Computed values

klockmannite CuSe, at 10 GPa
functional: PBEsol
lattice parameter a: 3.848 angstrom
lattice parameter c: 16.45 angstrom
crystal density: 6.734 g/cc
average distance from each atom to its closest neighbor: 2.272 angstrom
shortest Cu–neighbor distance in the first coordination shell: 2.221 angstrom
distance from Cu to its farthest first-shell neighbor: 2.350 angstrom
measured: CuSe (klockmannite (α), P63/mmc) at ambient pressure: density 5.99 g/cm³; CuSe (klockmannite, approximately B18 type, P63/mmc) at ambient pressure: a = 3.94, c = 17.25 Å (subcell; superstructure a'=12a)

PdCoNi2 (P-6m2)
functional: PBEsol
E$_{form}$: 0.1 eV per atom